crystal, symmetry, theory, density [g/cm³], mean distance to the nearest neighbour [Å], lattice constant a [Å], lattice constant b [Å], lattice constant c [Å], β of the conventional cell [°]
HgAlGa3Sb4Te, "Pm, monoclinic", r2SCAN, 5.792, 2.660, 7.584, 4.399, 18.24, 97.84